P at the symmetric Σ11 (113)[1-10] tilt GB in face-centered cubic Cu, replacing Cu, 3.14 solute atoms per nm² / LAK + Landauer transport (remark: the same calculation in r2SCAN missed its lab check on pure metals' clean boundaries; may not be converged) / excess specific resistance relative to the clean boundary 0.293 fΩ m² / Sharvin-corrected specific resistance 0.360 fΩ m² / mean electron reflection probability 28.9 % / areal Landauer conductance 0.8029 ×10¹⁵ S/m²